Simulation summary

Ru2Al3 [I4/mmm], randomly placed Ru vacancies, 3.0 per 100 lattice sites, or 8% of the Ru sites, atoms at rest, averaged over directions | PBEsol + Kubo-Greenwood (remark: not checked against measurements) | electrical resistivity in the T → 0 limit 64.8 uOhm cm | residual resistivity per unit defect concentration 22 μΩ cm per % of sites
gaseous SiF2I, name: difluoroiodosilyl radical | r2SCAN-D4//ωB97X-D3(BJ) (remark: not checked against measurements) | vertical IP 9.33 eV | E(neutral) − E(anion) with both at the neutral equilibrium geometry 1.73 eV | AEA 2.67 eV | anion vertical detachment energy 3.28 eV
gas-phase reaction GeMe3(tBu) → GeHMe3 + Me2C=CH2 | r2SCAN-D4//PBE0-D3(BJ) (remark: not checked against measurements) | ΔH_rxn at 298 K 93.4 kJ/mol
amorphous mixed oxide of indium, gallium and zinc in the atomic proportions 5:1:3, O atom (bonded to 2 In and 2 Zn; 3.20 Å from the defect) at an O vacancy holding two H (charge 0; as two H on metals; the missing O was bonded to 3 In and 1 Zn; nearest metals In at 2.0 Å, In at 2.5 Å, Zn at 2.5 Å, In at 2.7 Å and In at 2.8 Å) | LAK on r2SCAN geometries (remark: such values missed their lab check; a learned potential made the glass; includes a lasting rearrangement of the glass) | NQCC C_Q for ¹⁷O 2.30 MHz
vacuum-separated HfO2 (001) slab containing 6 cation planes and constructed from the non-centrosymmetric orthorhombic structure (space group Pca2_1), polar axis ∥ c, H2O coverage of 2 per 26 Å² cell on each face, face signs from as-cut P | r2SCAN on r2SCAN+rVV10 geometries (remark: not checked against measurements; the film left that phase as it relaxed, and what it became depends on the search) | surface excess energy per unit area relative to the parent crystal and gaseous H2O at 0 K, averaged over both sides -0.153 J m-2 | E_rel w.r.t. monoclinic P21/c bulk and H2O(g) at 0 K 20.1 meV per cation
SiH3Cl/β-Si3N4(0001) adsorption system with site densities of 6.0 per nm² for NH2 and 6.0 per nm² for NH, intact molecule, surface coverage 0.67 nm^-2 | rev-vdW-DF2//r2SCAN+rVV10 (remark: not checked against measurements) | adsorption energy (negative if bound) -0.38 eV
the gas-phase dissociative ionization e⁻ + PCl2(NHtBu) → PCl(NHtBu)⁺ + Cl + 2 e⁻ | B2GP-PLYP-D3(BJ)//ωB97X-D3(BJ) (remark: not checked against measurements) | 0 K thermochemical threshold energy 9.91 eV
wurtzite GaN [P63mc], Mn on Ga's site, charge 0, spin 2, about C3v symmetry, nucleus: N with 3 Ga at 1.92 to 1.96 Å and 1 Mn at 2.00 Å, 2.0 Å from the atom with the most spin, mean of 3 alike | PBEsol on HSE06 geometries | isotropic part of the nitrogen-14 hyperfine tensor 2.59 MHz | ¹⁴N dipolar HFCC A_dip (A∥ = A_iso + 2A_dip) -0.70 MHz | ¹⁴N nuclear quadrupole coupling constant -1.05 MHz | spin-up minus spin-down electron count in the atom's Voronoi cell 0.088 electrons
Si(100)-(2×1), with one H on each dimer atom, etch step (*Si)2(*SiH)SiH + H2O(g) + H2O(g) → (*Si)(*SiH)SiH(OH) + *SiH + H2O(g) (H2O breaking the Si-Si back bond, with a second H2O as the proton's relay), 1.18 nm² cell | r2SCAN+rVV10 (remark: this method missed its lab check on barriers) | ΔE‡ relative to the adsorbed state 1.62 eV | E_TS relative to the separated reactants 0.96 eV | reverse barrier from the adsorbed products 1.43 eV | effective activation energy E_a,eff (largest uphill climb from any state to a later one, desorption included) 1.62 eV
Ta-substituted RuAl(100) (Al-terminated, one Al → Ta, site depth 2.8 Å) | rev-vdW-DF2 | height of Ta relative to the top atomic plane of the clean surface -2.85 Å | shift of Ta from its lattice site 0.03 Å | minimum Ta–Ru interatomic distance 2.60 Å | minimum Ta–Al interatomic distance 2.92 Å | Bader charge of the tantalum atom 1.25 e | maximum host-atom displacement Δr_max 0.08 Å
beta-Ga2O3 (311) twin GB | hybrid DFT (HSE06) (remark: not checked against measurements; a lower structure may exist; the cut leaves faces that lie above the crystal's plain ones) | separation energy 1.66 J m-2
clean Mo(110) surface, reaction [CH3S]* + Mo(CO)6 → [CH3S]Mo(CO)5* + CO at a full inhibitor layer of methanethiol (bound by MeSH → CH3S* + ½ H2; 7.8 per nm²), cell footprint 1.54 nm² | rev-vdW-DF2//r2SCAN+rVV10 (remark: not checked against measurements; a product has no bond to the surface, and might desorb) | reaction energy before product desorption, relative to the separated reactants 0.93 eV | reaction energy from the separated reactants to the separated products 1.12 eV
neutral S atom interacting with a neutral Pd atom in vacuum, spin-polarized (unrestricted), lowest state found | scalar-relativistic r2SCAN | ⟨S²⟩ at 0.6 Å 0.00 | ⟨S²⟩ at 0.7 Å 0.00 | ⟨S²⟩ at 0.8 Å 0.00 | ⟨S²⟩ at 0.9 Å 2.01 | ⟨S²⟩ at 1 Å 2.01 | ⟨S²⟩ at 1.1 Å 2.01
amorphous mixed oxide of indium, gallium and zinc in the atomic proportions 1:1:4, O atom (bonded to 1 In, 1 Ga and 2 Zn; to 1 Ga and 2 Zn without the defect; 2.56 Å from the defect) at an O vacancy (charge +2; the missing O was bonded to 1 In, 1 Ga and 1 Zn; nearest metals Ga at 1.9 Å, In at 2.1 Å, Zn at 2.3 Å, Zn at 3.2 Å and Zn at 3.3 Å) | HSE06 on r2SCAN geometries (remark: such values missed their lab check; a learned potential made the glass; includes a lasting rearrangement of the glass) | NQCC C_Q for ¹⁷O 3.91 MHz
amorphous InGaZnO4 of low density (5.53 g/cm³), H atom (of a hydroxyl; nearest O at 0.970 and 2.24 Å; its O has In at 2.19 Å (which has 5 O), In at 2.30 Å (6 O)) at interstitial H (charge -1; as a hydroxyl; nearest metals In at 2.5 Å, In at 2.7 Å, Ga at 2.9 Å, In at 3.0 Å and Ga at 3.0 Å) | LAK on r2SCAN geometries (remark: such values missed their lab check, which had only other elements; a learned potential made the glass; it may ionize in a larger cell; metals trap two of the electrons, and in HSE06 such forms are almost never as stable as charge +1) | ²H NMR quadrupolar coupling parameter C_Q 0.291 MHz | electric field gradient asymmetry parameter 0.07
gas-phase ion-pair formation e⁻ + MoCl4(NCMe) → MoCl4⁻ + MeCN⁺ + e⁻, NCMe: acetonitrile | B2GP-PLYP-D3(BJ)//ωB97X-D3(BJ) (remark: not checked against measurements) | 0 K thermochemical threshold energy 10.27 eV
aqueous conversion of [Sn(NH3)3(H2O)2]²⁺ (roughly square pyramidal, singlet) to [Sn(NH3)3(H2O)]²⁺ (seesaw, singlet), water in the balanced reaction taken as liquid | PBE0-D3(BJ)/SMD//B3LYP-D4 with no outer waters (remark: not checked against measurements) | standard ΔG at 25 °C -6.1 kJ/mol
a free-standing (112) film of 8 cation layers cut from tetragonal (P42/nmc) Hf0.5Zr0.5O2, indexed on a 3.6 × 3.6 × 5.2 Å cell, Hf and Zr in alternate planes, at -3% biaxial strain, bare | r2SCAN on r2SCAN+rVV10 geometries (remark: not checked against measurements; the film left that phase as it relaxed, and what it became depends on the search) | slab excess energy over the equally strained bulk, divided by the combined area of both faces 1.496 J m-2 | energy relative to the unstrained bulk monoclinic (P21/c) phase 587.0 meV per cation | magnitude of the vacuum-level step across the film 0.00 eV
gaseous Ni(CNMe), name: (methyl isocyanide)nickel | B2GP-PLYP-D3(BJ)//ωB97X-D3(BJ) (remark: not checked against measurements) | adiabatic ionization energy 7.09 eV
inward diffusion of P at the Al-terminated γ-TiAl(110) surface, indices of the four-atom cell, 1.5 P atoms/nm², from its most stable site on the surface to that up to 2.15 Å deep | BEEF-vdW on rescaled rev-vdW-DF2 geometries (remark: not checked against measurements; the saddle leads to a state with a displaced host atom) | E_a (overall, without ZPE) 2.12 eV
Ruddlesden-Popper Sr2TiO4 with 4 Ba for Sr in 4 formula units, lowest arrangement found, stress-free, space group P4/nmm, the ideal Ruddlesden-Popper cell's axes a ≤ b, single domain at 0 K and fixed strain | r2SCAN+rVV10 with PBEsol's Born charges and ε∞ (remark: this method missed its lab check) | mean static relative permittivity 117 | ε_s along a 166 | static dielectric constant along b 166 | static dielectric tensor component ε_cc 19.4
amorphous mixed oxide of indium, gallium and zinc in the atomic proportions 2:3:1, O atom (bonded to 1 In, 1 Ga and 1 Zn; 3.01 Å from the defect) at an O vacancy holding one H (charge -1; as H on metal; the missing O was bonded to 1 In, 2 Ga and 1 Zn; nearest metals Zn at 1.5 Å, Ga at 1.8 Å, Ga at 2.1 Å, Zn at 2.6 Å and In at 3.6 Å) | DFT (r2SCAN) (remark: such values missed their lab check; a learned potential made the glass; metals trap two of the electrons, and in HSE06 such forms are almost never as stable as charge +1; the sign means little, as η is near 1) | NQCC C_Q for ¹⁷O 4.43 MHz | electric field gradient asymmetry parameter 0.91
4H-carborundum, diffusion of interstitial chromium, path: the lowest for long-range travel within one plane, charge 0 | DFT (r2SCAN) (remark: a change of spin could lower the barrier; a rival form or path lies close; the supercell may bias an open shell's anisotropy; a doubtful electronic state; it may have changed its form; not checked against measurements) | E_m at -2% biaxial (001) in-plane strain 2.854 eV | E_m at +2% biaxial (001) in-plane strain 2.718 eV
acidic Hf–N hydrolysis of Hf(OH)3-NH2 (oxidized Hf nitride surface cluster) with H3O⁺(aq), hydrolytic pathway, 1 M etchant, 3 added explicit waters | PBE0-D3(BJ)/SMD//B3LYP-D4 (remark: this method missed its lab check; the change with temperature is unreliable; the metal has fewer neighbors than in many solids, so may react far more easily than its film; the metal may hold too few waters; ωB97M-V's barriers on metals are below measured ones) | log10 of the per-bond transition state theory rate in s⁻¹ at 80 °C in 1 M etchant 5.9 | log10 of the per-bond transition state theory rate in s⁻¹ at 160 °C in 1 M etchant 7.3